Calculated properties

Calculations on an In atom (bonded to 6 O; 2.80 Å from the defect) at interstitial H (charge -1; as a hydroxyl; nearest metals Zn at 2.4 Å, Ga at 2.7 Å, In at 2.8 Å, In at 2.9 Å and Zn at 3.3 Å) in a-InGaZnO4 with LAK on r2SCAN geometries (remark: such values missed their lab check, which had only other elements; a learned potential made the glass; metals trap two of the electrons, and in HSE06 such forms are almost never as stable as charge +1; includes a lasting rearrangement of the glass) yield a ¹¹⁵In nuclear quadrupole coupling constant (C_Q) of 151 MHz.
With r²SCAN, we obtain for an In atom (bonded to 6 O; 3.75 Å from the defect) at interstitial H (charge -1; as H on metal; nearest metals In at 1.8 Å, Ga at 1.8 Å, Zn at 2.8 Å, Ga at 3.0 Å and In at 3.1 Å) in a-InGaZnO (In:Ga:Zn = 2:3:1) (remark: such values missed their lab check, which had only other elements; a learned potential made the glass; usually not the lowest form at this charge) a ¹¹⁵In nuclear quadrupole coupling constant (C_Q) of -227 MHz and a ηQ of 0.81.
With LAK on r2SCAN geometries, we obtain for an In atom (with a share of the trapped electrons; neighbours O at 2.14, 2.16, 2.30, 2.31 and 2.38 Å; nearest metal In at 3.02 Å; 3.11 Å from the defect) at interstitial H (charge -1; as a hydroxyl; nearest metals Ga at 2.4 Å, Ga at 2.4 Å, Ga at 2.6 Å, In at 2.9 Å and In at 3.1 Å) in In-Ga-O in the amorphous phase (In:Ga at. ratio 1:1) (remark: such values missed their lab check, which had only other elements; a learned potential made the glass; it may ionize in a larger cell; metals trap two of the electrons, and in HSE06 such forms are almost never as stable as charge +1; includes a lasting rearrangement of the glass) a ¹¹⁵In nuclear quadrupole coupling constant (C_Q) of -225 MHz and a ηQ of 0.55.
Calculations on an In atom (neighbours O at 2.02, 2.05, 2.13 and 2.13 Å; nearest metal Zn at 3.04 Å; 2.29 Å from the defect) at an O vacancy (charge +2; the missing O was bonded to 1 In, 1 Ga and 2 Zn; nearest metals Zn at 2.0 Å, Ga at 2.1 Å, In at 2.3 Å, Zn at 2.8 Å and Zn at 3.0 Å) in a-InGaZnO (In:Ga:Zn = 5:1:6) with r²SCAN (remark: such values missed their lab check, which had only other elements; a learned potential made the glass) yield a ¹¹⁵In nuclear quadrupole coupling constant (C_Q) of 589 MHz and a ηQ of 0.32.
Calculations on an In atom (bonded to 6 O; 3.93 Å from the defect) at interstitial H (charge -1; as H on metal; nearest metals In at 1.9 Å, In at 1.9 Å, In at 2.1 Å, In at 3.0 Å and In at 3.2 Å) in In-Zn-O in the amorphous phase (In:Zn at. ratio 5:1) with LAK on r2SCAN geometries (remark: such values missed their lab check, which had only other elements; a learned potential made the glass; usually not the lowest form at this charge) yield a ¹¹⁵In nuclear quadrupole coupling constant (C_Q) of 198 MHz.
With LAK on r2SCAN geometries, we obtain for an In atom (bonded to 6 O at 2.08 to 2.34 Å) in a-InGaZnO (In:Ga:Zn = 2:1:1) (defect-free, quenched sample 2) (remark: such values missed their lab check, which had only other elements; a learned potential made the glass) a ¹¹⁵In nuclear quadrupole coupling constant (C_Q) of -166 MHz.
With HSE06 on r2SCAN geometries, we obtain for an In atom (neighbours O at 2.09, 2.14, 2.19, 2.19 and 2.64 Å; H at 1.85 Å; nearest metal In at 3.12 Å; 1.85 Å from the defect) at an O vacancy holding one H (charge +1; as H on metal; the missing O was bonded to 3 In; nearest metals In at 1.6 Å, In at 2.2 Å, In at 2.4 Å, In at 3.1 Å and In at 3.8 Å) in a-In2O3 (remark: such values missed their lab check, which had only other elements; a learned potential made the glass; includes a lasting rearrangement of the glass) a ¹¹⁵In nuclear quadrupole coupling constant (C_Q) of -221 MHz and a ηQ of 0.61.
Calculations on an In atom (bonded to 6 O at 2.17 to 2.29 Å) in a-InGaZnO (In:Ga:Zn = 10:1:1) (defect-free, quenched sample 4) with r2SCAN with semicore states (remark: such values missed their lab check, which had only other elements; a learned potential made the glass) yield a ¹¹⁵In nuclear quadrupole coupling constant (C_Q) of 186 MHz.
With HSE06 on r2SCAN geometries, we obtain for an In atom (neighbours O at 2.14, 2.16, 2.16, 2.27 and 2.34 Å; H at 1.99 Å; nearest metal Ga at 3.12 Å; 1.99 Å from the defect) at an O vacancy holding one H (charge +1; as H on metal; the missing O was bonded to 3 In; nearest metals In at 2.1 Å, In at 2.2 Å, In at 2.4 Å, In at 3.1 Å and In at 3.2 Å) in a-InGaZnO (In:Ga:Zn = 4:2:3) (remark: such values missed their lab check, which had only other elements; a learned potential made the glass) a ¹¹⁵In nuclear quadrupole coupling constant (C_Q) of 177 MHz and a ηQ of 0.82.